First-principles data

Formula & Case & Method & Remark & Result \\
\hline
α-cristobalite SiO$_{2}$(101) with a single-silanol density of 4.9 nm⁻² & band of the O-H stretch of weakly hydrogen-bonded OH bonded to Si (one mode per cell) at the reacting site before the step O-SiMe3* + SiH2(NEt2)2 → O-SiH2(NEt2)* + SiMe3(NEt2) (earlier: SiMe3(NMe2) binds at O-H and loses NMe2 as HNMe2), supercell cross-section 1.6 nm² & r²SCAN+rVV10 & not checked against measurements & IR intensity per cell with the field normal to the surface 17 km/mol \\
β-Si$_{3}$N$_{4}$(10$\bar{1}$0) with NH$_{2}$ and NH coverages of 4.5 and 4.5 nm⁻² & band of the twist of NH2 bonded to Hf and Si (mixed with the wag of NH2 bonded to Hf and Si; rock of CH3 bonded to N; one mode per cell) at the reacting site after the step N-H* + Hf(NMe2)4 → N-Hf(NMe2)3* + HNMe2, supercell cross-section 1.3 nm² & rev-vdW-DF2 & not checked against measurements; the product may have lower forms & IR intensity per cell with the field normal to the surface 13 km/mol \\
bare Cu(111) & band of the skeletal bend at N bonded to two C and two Cu (mixed with the antisymmetric Cu-N stretch of N bonded to two C and two Cu; the lower in wavenumber of 2 such; one mode per cell) at the reacting site after the step SiMe3(NMe2) → SiMe3* + NMe2*, 0.9 nm² cell & rev-vdW-DF2 & not checked against measurements; the product may have lower forms & IR intensity per cell with the field normal to the surface 0.0 km/mol \\
hydroxylated m-HfO$_{2}$($\bar{1}$11) with 2.3 terminal and 2.3 bridging OH groups per nm² & band of the bend of OH bonded to two Hf (the 3rd highest in wavenumber of 5 such; 2 modes per cell) at the reacting site after the step O-H* + TiCl4 → O-TiCl3* + HCl, supercell cross-section 1.3 nm² & PBEsol & not checked against measurements; the product may have lower forms & IR intensity per cell with the field normal to the surface 13 km/mol \\
pristine Ru(0001) & band of the antisymmetric Mo-Cl stretch of Cl bonded to Mo and Ru (one mode per cell) at the reacting site after the step MoCl4* → MoCl3* + Cl* (earlier: MoCl5 dissociates at its bond to Cl), supercell cross-section 1.0 nm² & r²SCAN+rVV10 & not checked against measurements; the product may have lower forms & IR intensity per cell with the field normal to the surface 1.4 km/mol \\
amorphous InGaZnO4 with 6.9 OH per nm² & band of the bend of OH bonded to two Zn (the higher in wavenumber of 2 such; one mode per cell) at the reacting site after the step O-H* + O-WF5* → (O)2WF4* + HF (earlier: WF6 binds at O-H and loses F as HF), 1.2 nm² cell & PBEsol & not checked against measurements; one small patch, and a learned potential made the glass; the product may have lower forms & IR intensity per cell with the field normal to the surface 2.7 km/mol \\
pristine W(110) & band of the bend of CH bonded to two C and two W (mixed with the bend of CH bonded to two C and W; C-C stretch of CH bonded to two C and W; the 2nd highest in wavenumber of 5 such; one mode per cell) at the reacting site after the step RuCp2 → Ru(C5H5)* + C5H5*, supercell cross-section 1.1 nm² & rev-vdW-DF2 & not checked against measurements; the product may have lower forms & IR intensity per cell with the field normal to the surface 0.3 km/mol \\
bare monoclinic ZrO2(-111) & band of the skeletal bend at N bonded to two C and two Zr (mixed with the antisymmetric Zr-N stretch of N bonded to two C and two Zr; skeletal bend at Zr bonded to N and six O; the lower in wavenumber of 2 such; one mode per cell) at the reacting site after the step SiMe3(NMe2) → SiMe3* + NMe2*, 1.3 nm² cell & PBEsol & not checked against measurements; the product may have lower forms; less sure, as it couples to atoms that were held & IR intensity per cell with the field normal to the surface 7.0 km/mol \\
Ge(100)-(2×1) with coadsorbed SH and H (one pair per dimer, all SH along one edge of the dimer row) & band of the bend of GeH bonded to three Ge (8 modes per cell) at the reacting site before the step S-H* + HfCl4 → S-HfCl3* + HCl, supercell cross-section 1.3 nm² & PBEsol & not checked against measurements & IR intensity per cell with the field normal to the surface 1.0 km/mol \\
(2×1) reconstruction of clean Si(001) & band of the As-H stretch of AsH2 bonded to Si (the higher in wavenumber of 2 such; one mode per cell) at the reacting site after the step AsH3(g) → AsH2* + H* (at the two atoms of one dimer (bare Si and bare Sn)), supercell cross-section 2.4 nm² & rev-vdW-DF2 & not checked against measurements; the product may have lower forms & IR intensity per cell with the field normal to the surface 2.8 km/mol \\
pristine Mo(110) & band of the antisymmetric Mo-O stretch of O bonded to three Mo (the higher in wavenumber of 2 such; one mode per cell) at the reacting site after the step OMe* → O* + CH3* (earlier: OMe is adsorbed alone), supercell cross-section 1.1 nm² & r²SCAN+rVV10 & not checked against measurements; the product may have lower forms & IR intensity per cell with the field normal to the surface 0.0 km/mol \\
OH-terminated α-Al$_{2}$O$_{3}$(1$\bar{1}$02) with 4.1 terminal OH nm⁻² and 4.1 bridging OH nm⁻² & band of the bend of OH bonded to three Al (the 4th highest in wavenumber of 4 such; 2 modes per cell) at the reacting site after the step O-H* + SiMe3(NMe2) → O-SiMe3* + HNMe2, supercell cross-section 1.2 nm² & PBEsol & not checked against measurements; the product may have lower forms; rough, from few k-points & infrared intensity per cell, sum of the two in-plane polarizations 200 km/mol \\